Computed values

triclinic CuAm2(SO4)2(TeO3)2 (P-1, #2)
functional: r2SCAN shifted to the HSE06 gap
direct absorption onset at α = 10 μm⁻¹: 6.38 eV

RbCuPaS3 (Cmcm)
functional: r2SCAN+rVV10 shifted to the HSE06 gap
direct absorption onset at α = 10 μm⁻¹: 3.97 eV